DFT results

At the LAK with a full core hole on r2SCAN geometries level, an O atom (neighbours Ga at 1.83 Å (which has 5 O), Zn at 1.96 Å (4 O), Zn at 2.03 Å (4 O), Zn at 2.23 Å (4 O)) in a-InGaZnO4 (low density, 5.53 g/cc) (defect-free, quenched sample 5, 1 eV broadening, energy scale calibrated to ZnO's measured peak) (remark: not checked against measurements; a learned potential made the glass) shows an absolute height of the 1st of 2 peaks in the oxygen K-edge absorption spectrum of 1.02 Mb and an O K-edge absorption cross section at the 2nd of 2 peaks of 1.16 Mb. According to LAK with a full core hole on r2SCAN geometries, an O atom (neighbours Zn at 1.96 Å (which has 4 O), In at 2.06 Å (5 O), In at 2.10 Å (5 O); 2.63 Å from the defect) at an O vacancy (charge 0; the missing O was bonded to 2 Ga and 1 Zn; nearest metals Ga at 1.5 Å, Zn at 1.8 Å, In at 2.5 Å, Ga at 3.0 Å and Zn at 3.2 Å) in amorphous In-Ga-Zn oxide (In:Ga:Zn = 2:3:1) (1 eV broadening, energy scale calibrated to ZnO's measured peak) (remark: not checked against measurements; a learned potential made the glass) has an absolute height of the 1st of 3 peaks in the oxygen K-edge absorption spectrum of 0.86 Mb, an O K-edge absorption cross section at the 2nd of 3 peaks of 0.69 Mb and an O K-edge XANES peak cross-section (peak 3 of 3) of 0.64 Mb. At the r2SCAN with half a core hole level, an O atom (neighbours Ga at 1.86 Å (which has 5 O), In at 2.07 Å (4 O), In at 2.16 Å (5 O); 2.78 Å from the defect) at an O vacancy (charge 0; the missing O was bonded to 3 In and 1 Ga; nearest metals Ga at 1.6 Å, In at 2.1 Å, In at 2.3 Å, In at 2.6 Å and In at 3.2 Å) in amorphous In-Ga-O with In:Ga = 1:1 (1 eV broadening, energy scale calibrated to ZnO's measured peak) (remark: not checked against measurements; a learned potential made the glass) shows an absolute height of the 1st of 2 peaks in the oxygen K-edge absorption spectrum of 0.78 Mb and an O K-edge absorption cross section at the 2nd of 2 peaks of 1.15 Mb.